Computed values

With HSE06 ΔSCF on r2SCAN geometries, we obtain for Mo on W's site next to a vacancy of Se in 2H-WSe2 [P63/mmc] (2H polytype, at the measured lattice, charge 0, atom: W with 5 Se at 2.49 to 2.53 Å and 1 Mo at 3.09 Å, 2.5 Å from the defect) (remark: such values missed their lab check, which had only other elements) a binding-energy shift of the W 4f photoemission peak from its position in the defect-free material of 0.02 eV.

Calculations on a W atom (bonded to 2 O at 2.18 to 2.35 Å and 7 W at 2.59 to 3.15 Å; 2.7 Å from the defect's centre; in the electrode's outer plane) at a W vacancy (in the electrode's outer plane) in a stack of monoclinic HfO2(010) between W(110) electrodes with 5.6 more O per nm² with LAK ΔSCF on r2SCAN geometries (remark: atoms' shifts narrowly missed their lab check; one small model of the interface) yield a ΔE_B(W 4f) relative to the same atom in the defect-free system of 0.39 eV.